First-principles data

At the linear response in r2SCAN level, PrPd4Te2 (space group P4_2/mnm, no. 136) shows an electron-phonon coupling λ of 0.59.
According to linear response in r2SCAN, ZrNb2C3 (space group P-3m1, no. 164) has an electron-phonon coupling λ of 0.82.
At the linear response in r2SCAN level, Ti4CN2 (space group Cmmm, no. 65) shows an electron-phonon coupling λ of 0.26.
At the linear response in PBEsol level, LiAl7 (space group Fm-3m, no. 225) shows an electron-phonon coupling λ of 0.41.
According to linear response in r2SCAN, AlB2 (space group P6/mmm, no. 191) (spin-orbit: if heavy) has an electron-phonon coupling λ of 0.48.
According to linear response in r2SCAN, LaZn2 (space group Imma, no. 74) has an electron-phonon coupling λ of 0.99.
At the linear response in r2SCAN level, Sc3BC3 (space group Cmcm, no. 63) (spin-orbit: if heavy) shows an electron-phonon coupling λ of 0.25.
According to linear response in r2SCAN, Nb2CN (space group P6_3/mmc, no. 194) (spin-orbit: if heavy) has an electron-phonon coupling λ of 0.69.
At the linear response in r2SCAN level, NaC6 (space group Pmmm) (spin-orbit: if heavy) shows an electron-phonon coupling λ of 1.00.
According to linear response in r2SCAN, TiAlB4 (space group P6/mmm) has an electron-phonon coupling λ of 0.36.
According to linear response in r2SCAN, BaAlGe (space group P6_3/mmc, no. 194) (spin-orbit: if heavy) has an electron-phonon coupling λ of 1.35.
According to linear response in r2SCAN, Ti3GaC2 (space group P63/mmc) has an electron-phonon coupling λ of 0.23.
According to linear response in r2SCAN, ScC (space group P-62m, no. 189) has an electron-phonon coupling λ of 0.36.
At the linear response in r2SCAN level, Zr8Tc (space group R-3, no. 148) (spin-orbit: if heavy) shows an electron-phonon coupling λ of 1.73.
At the linear response in r2SCAN level, PdPb2Bi2 (space group P4/nmm) shows an electron-phonon coupling λ of 1.59.
According to linear response in r2SCAN, TiNb3V7Mo (space group P3m1, no. 156) has an electron-phonon coupling λ of 0.42.
At the linear response in r2SCAN level, V3AlC2 (space group P6_3/mmc, no. 194) shows an electron-phonon coupling λ of 0.27.
At the linear response in r2SCAN level, PdAu3Be4 (space group Im-3m, no. 229) shows an electron-phonon coupling λ of 0.67.
At the linear response in r2SCAN level, NiRuBe2 (space group Fm-3m, no. 225) (spin-orbit: if heavy) shows an electron-phonon coupling λ of 0.49.
According to linear response in PBEsol, Ta4N5 (space group I4/m, no. 87) has an electron-phonon coupling λ of 0.69.
At the linear response in r2SCAN level, V3BN (space group Cmcm, no. 63) (spin-orbit: if heavy) shows an electron-phonon coupling λ of 0.40.
At the linear response in r2SCAN level, Mg2TiN2 (space group P-3m1, no. 164) (spin-orbit: if heavy) shows an electron-phonon coupling λ of 0.36.
At the linear response in PBEsol level, Ba4HgSi (space group P2_1/m, no. 11) shows an electron-phonon coupling λ of 0.74.
At the linear response in PBEsol level, PdBi3 (space group Pnma, no. 62) shows an electron-phonon coupling λ of 0.93.